First-principles data

Task: estimate the MACE-MPA-0 (machine-learned potential) result for the (112̄0) facet of rhombohedral Zr₂CN (space group R3̄m, #166) (8.2 Å film).
Answer: surface energy 2.87 J/m2

Task: estimate the r2SCAN result for Al_{Si} in beta-Si₃N₄ (space group P6₃/m, #176) (1 in 12) (remark: doubtful: the moment doesn't fit the electron count, so bands are partly filled on this k-mesh).
Answer: net spin moment of the cell 0.852 μB and largest spin moment on one atom 0.175 μB

Task: estimate the PBE result for rhombohedral Al₂AsSb (space group R3m, #160).
Answer: elastic constant C13 28.83 GPa, elastic constant C33 115.4 GPa, elastic constant C44 29.50 GPa, Poisson's ratio (Hill average) 0.254, Vickers hardness (empirical estimate) 5.020 GPa and longitudinal speed of sound in a polycrystal 5.091 km/s

Q: What does WC give for P_{S} in wurtzite CdS (space group P6₃mc, #186) (1 in 18) (remark: doubtful)?
A: The net spin moment of the cell is 0.375 μB and the largest spin moment on one atom is 0.129 μB.